DFT results

* one Zn atom on free-standing graphene with a divacancy whose 4 rim atoms are each terminated by one H, at its adsorption site: r²SCAN+rVV10 (remark: this method missed its lab check) out-of-plane distance from the center plane of the sheet 3.20 angstrom
* reaction Ru(CH3)Cp(CO)2(g) + 8 O2(g) → Ru(s) + 6 CO2(g) + 2 CO(g) + 4 H2O(g): ωB97M(2) with measured sublimation enthalpies (remark: the same calculation in ωB97M-V missed its lab check) reaction enthalpy at 298 K -33.71 eV
* diamond cubic silicon, C-Sb pair (C$_\text{Si}$–Sb$_\text{Si}$), charge 0, spin 1/2, about C3v symmetry, nucleus: Si with 4 Si at 2.35 to 2.37 Å, 3.49 Å from the atom with the most spin, mean of 3 alike: PBEsol on HSE06 geometries site spin magnetisation (Voronoi-cell integration) 0.015 electrons
* a-InGaZnO$_4$ cooled at a rate of 270 × 10¹² K/s, In atom (bonded to 5 O; to 6 O without the defect; 2.39 Å from the defect) at an O vacancy (charge 0; the missing O was bonded to 2 In and 2 Zn; nearest metals Zn at 1.5 Å, Zn at 1.9 Å, In at 1.9 Å, In at 2.4 Å and Ga at 3.5 Å): r2SCAN meta-GGA (remark: not checked against measurements; a learned potential made the glass; with the core hole its sign may differ) initial-state ΔBE(In 1s) vs. the In mean in the defect-free film 0.14 eV, In 1s BE shift (initial state only, same atom, defective minus pristine) 0.38 eV
* a-Ga-Zn-O (cation ratio Ga:Zn = 1:2), O atom (bonded to 4 Zn; 3.30 Å from the defect) at an O vacancy holding one H (charge +1; as H on metal; the missing O was bonded to 2 Ga and 1 Zn; nearest metals Ga at 1.7 Å, Zn at 2.9 Å, Ga at 3.0 Å, Zn at 3.4 Å and Zn at 3.4 Å): HSE06 on r²SCAN geometries (remark: such values missed their lab check; a learned potential made the glass) ¹⁷O C_Q -2.05 MHz
* tetragonal Sc$_3$MgRu$_2$ in P4/mmm: RPBE lattice constant a 3.2787 angstrom, cell parameter along the c axis 10.9671 angstrom
* gaseous TiCl3(OPh)⁺, doublet, cation of: trichloro(phenoxo)titanium: ωB97X-D3(BJ) highest Hirshfeld spin population among the chlorine atoms 0.01, Hirshfeld spin population on the phenoxo ligand 0.97
* methylated amorphous SiO2 (a model of SiOCH), with 2.8 Si-CH3 and 1.4 OH per nm², reaction O-H* + acetone → O-(acetone·H)*, 1.45 nm² cell: ωB97M-V//r²SCAN+rVV10 (remark: not checked against measurements; one patch of a glass that a learned potential made; the slab may have a lower form) final-state energy with products adsorbed, relative to reactants at infinite separation -0.50 eV
* SrTiO$_3$ with the perovskite structure, (111) film at +1% biaxial strain, space group Cc, pseudocubic axes a ≤ b ≤ c: DFT-LDA (remark: not checked against measurements; functionals disagree on how polar it is; omits the quantum motion that keeps real SrTiO3 non-polar) average polar displacement of Ti along a 0.028 angstrom, average polar displacement of Ti along b 0.029 angstrom, polar displacement parallel to c averaged over titanium sites 0.029 angstrom
* isolated Mg⁰–W⁰ atom pair, lowest-energy electronic state found: scalar-relativistic r²SCAN energy of the next electron configuration found above the lowest at 0.9 Å separation 0.50 eV, energy of the next electron configuration found above the lowest at 1 Å separation 0.42 eV, energy of the next electron configuration found above the lowest at 1.1 Å separation 0.01 eV, energy of the next electron configuration found above the lowest at 1.2 Å separation 0.44 eV, energy of the next electron configuration found above the lowest at 1.3 Å separation 0.82 eV, energy of the next electron configuration found above the lowest at 1.4 Å separation 0.84 eV
* gaseous Rh(CO)(NH3), name: ammine(carbonyl)rhodium: binary-encounter-Bethe (BEB) theory on Hartree-Fock orbitals with an ωB97M-V threshold (remark: not checked against measurements; Hartree-Fock's electronic state may differ from DFT's) σ$_{ion}$ (total, electron impact, 50 eV) 11.0 Å², σ$_{ion}$ (total, electron impact, 70 eV) 11.8 Å², σ$_{ion}$ (total, electron impact, 100 eV) 11.7 Å², σ$_{ion}$ (total, electron impact, 200 eV) 9.71 Å², σ$_{ion}$ (total, electron impact, 500 eV) 5.93 Å², σ$_{ion}$ (total, electron impact, 1000 eV) 3.66 Å²
* MoSi2 in I4/mmm, Pd on Mo's site: PBEsol + defect scattering theory (remark: not checked against measurements; only the initial slope, as a whole at.% may add far less) average residual resistivity per at.% over crystal directions, dilute limit 113 μΩ cm per at.%
* interstitial C at the metastable form of the coincidence interface of Si-terminated NiSi2(111) with N-terminated TiN(111), 1 solute per 0.88 nm², 7:12 surface unit cell match, twist angle 10.9°, TiN strain -2.8% and -2.8%: r2SCAN meta-GGA (remark: not checked against measurements; an idealized interface, with no sites tried inside the TiN; the clean interface may be only metastable) segregation energy at the most stable site, relative to an interstitial site in bulk NiSi$_2$ (negative = favourable) -2.33 eV
* hexagonal SiC (silicon carbide) in P6$_3$mc, Pb on Si's site at the quadruple Shockley stacking fault (4,4) on (0001), 4H polytype, Zhdanov stacking sequence running towards the silicon face, in the 0 charge state: HSE06 on r²SCAN geometries (VASP) (remark: not checked against measurements) segregation energy E$_{seg}$ from a hexagonal site in the bulk to the site nearest the stacking-fault plane (negative values indicate attraction) -0.005 eV
* rocksalt-structured AlN with substitutional Y at a cation fraction of 41.7%, unstressed, disorder represented by a single Al$_{28}$Y$_{20}$N$_{48}$ quasirandom cell: r²SCAN+rVV10 mean q$_B$(Al) 2.48 e, mean q$_B$(Y) 1.99 e, mean q$_B$(N) -2.28 e
* an adlayer of NH2 on Si-terminated MnP-type RhSi(011) (axes b < a < c), 1.58 nm² cell: rev-vdW-DF2 (remark: not checked against measurements; the surface itself rearranges) mean reaction energy per adsorbate for forming the adlayer from NH$_3$(g) and H$_2$(g), at 7.6 nm⁻² -0.57 eV, mean reaction energy per adsorbate for forming the adlayer from NH$_3$(g) and H$_2$(g), at 10.1 nm⁻² -0.37 eV, mean reaction energy per adsorbate for forming the adlayer from NH$_3$(g) and H$_2$(g), at 12.6 nm⁻² -0.22 eV, mean reaction energy per adsorbate for forming the adlayer from NH$_3$(g) and H$_2$(g), at 13.3 nm⁻² -0.18 eV
* β-ZrF$_4$(-111) surface, reaction Zr(CH3)3* + F* → Zr vacancy + ZrF(CH3)3(g) at a top Zr atom (originally bonded to 6 F), cell area 1.80 nm²: ωB97M-V//r²SCAN+rVV10 (remark: not checked against measurements) etch product desorption energy 1.96 eV
* the gas-phase dissociation AuMe(PF3)⁻ → AuMe + PF3⁻: ωB97M-V//ωB97X-D3(BJ) (remark: not checked against measurements) dissociation energy (T = 0 K) 2.25 eV
* intermediate species in the formation of MoH(O)(BH$_2$O)Br$_2$ from MoO$_2$Br$_2$ and BH$_3$ by gas-phase addition, singlet state, old and new bonds both present: ωB97M-V//ωB97X-D3(BJ) (remark: not checked against measurements) enthalpy relative to the separated reactants at 298 K -74.2 kJ mol⁻¹
* amorphous Al2O3 with 7.2 OH per nm², bis(ethylbenzene)molybdenum adsorbed on a full inhibitor layer of aniline (bound by aniline + OH* → C6H6N* + H2O; 4.5 per nm²), less one molecule per cell,, 1.11 nm² cell, gas at 10 Pa: transition-state theory on rev-vdW-DF2//r²SCAN+rVV10 (remark: not checked against measurements; one patch of a glass that a learned potential made; the slab has a lower form; with estimated vibrations) log10 of the equilibrium fractional coverage by the intact molecule at 250 °C, ignoring reactions -7.9
* N-decorated O vacancy near the interface of amorphous SiO$_2$ on amorphous InGaZnO$_4$, at a depth of 0.7 Å in amorphous InGaZnO$_4$ from interface 2: HSE06 hybrid DFT (remark: one site in one model; the glass itself may hold the carrier; includes a wider rearrangement of the stack; its depth differs with its charge; this method missed its lab check) thermodynamic transition level ε(+3/+2) relative to the valence band maximum of amorphous InGaZnO$_4$ 0.42 eV
* CH$_3$C(O)$_2$CHC(CH$_3$)O(ads) → CH$_3$C(O)$_2$CHC(CH$_2$)O(ads) + H(ads) on the Mo(111) surface: optB88-vdW//rev-vdW-DF2 (remark: not checked against measurements) reaction energy relative to isolated adsorbed species, without coadsorbate interactions -0.36 eV
* adsorbed OCHCHCO on Co(0001): r²SCAN+rVV10//rev-vdW-DF2 (remark: the same calculation in rev-vdW-DF2 missed its lab check) surface binding energy of the adsorbate, E$_b$ (negative if bound) -2.39 eV, formation energy w.r.t. H$_2$O(g) + CH$_4$(g) + H$_2$(g) 4.33 eV
* gas-phase dissociative electron attachment e⁻ + Si(vinyl)Cl2 → SiCl2⁻ + C2H3: ωB97M-V//ωB97X-D3(BJ) (remark: not checked against measurements) thermodynamic energy threshold E$_{thr}$ at 0 K 1.16 eV
* amorphous Ga2O3, O atom (bonded to 3 Ga; 3.37 Å from the defect) at an O vacancy (charge +2; the missing O was bonded to 3 Ga; nearest metals Ga at 2.6 Å, Ga at 2.8 Å, Ga at 2.8 Å, Ga at 3.0 Å and Ga at 3.2 Å): r2SCAN meta-GGA (remark: such values missed their lab check; a learned potential made the glass) ¹⁷O C_Q 3.36 MHz, asymmetry parameter of the nuclear quadrupole interaction 0.55
* PF$_2$(ads) → PF(ads) + F(ads) on RhAl(110) with mixed Al/Rh termination: r²SCAN+rVV10//rev-vdW-DF2 (remark: not checked against measurements) reaction energy relative to isolated adsorbed species, without coadsorbate interactions 0.24 eV
* amorphous phase of In-Ga-Zn-O with 1:2:1 cation stoichiometry, O vacancy (charge +1; the missing O was bonded to 1 In and 2 Ga; nearest metals Ga at 1.7 Å, In at 2.7 Å, Ga at 2.9 Å, Ga at 3.0 Å and Zn at 3.1 Å): HSE06 on r²SCAN geometries (remark: not checked against measurements; a learned potential made the glass; this form is never the stable one in HSE06) square root of the second central moment of the full EPR spectrum due to In, Ga and H hyperfine interactions 146.9 mT, standard deviation of the full EPR spectrum due to In, Ga and H hyperfine splittings excluding the largest-contributing nucleus 4.8 mT, unpaired-spin participation ratio relative to the cell size (about 170 atoms) 0.018
* isolated Tc⁰–Tl⁰ atom pair, lowest-energy electronic solution found, head-on encounter, energy as E$_{CM}$: scalar-relativistic ωB97M-V (remark: not checked against measurements) closest-approach distance at 300 eV 0.988 angstrom, closest-approach distance at 1000 eV 0.744 angstrom, closest-approach distance at 3000 eV 0.544 angstrom
* adsorbed CF$_3$CHO on Ir(111): optB88-vdW//rev-vdW-DF2 (remark: the same calculation in rev-vdW-DF2 missed its lab check on binding energies) ΔG$_{ads}$ (harmonic approximation, 200 °C, 10 Pa) 0.28 eV, ΔG$_{ads}$ (harmonic approximation, 300 °C, 10 Pa) 0.57 eV, ΔG$_{ads}$ (harmonic approximation, 400 °C, 10 Pa) 0.85 eV
* PdAl2 in Fm-3m, (110) top surface, current in that plane and perpendicular to [1-10], single crystal with fully diffuse surfaces: r²SCAN + a Boltzmann size-effect model (remark: not checked against measurements; its bulk resistivity comes from a calculation that missed its lab check) thin-film resistivity at 295 K and 5 nm thickness 11.9 micro-ohm cm, thin-film resistivity at 295 K and 10 nm thickness 9.45 micro-ohm cm, thin-film resistivity at 295 K and 20 nm thickness 7.97 micro-ohm cm
* F atom elimination from CFClBr$_2$ upon gas-phase electron capture to leave the CClBr$_2$⁻ anion: ωB97M-V//ωB97X-D3(BJ) (remark: not checked against measurements) thermodynamic energy threshold E$_{thr}$ at 0 K 2.31 eV
* gaseous ZnMe(NCO), name: (isocyanato)(methyl)zinc: PBE0-D3(BJ)//ωB97X-D3(BJ) (remark: not checked against measurements) adiabatic ionization energy 10.18 eV, adiabatic electron affinity 0.27 eV, vertical electron detachment energy of the anion 1.35 eV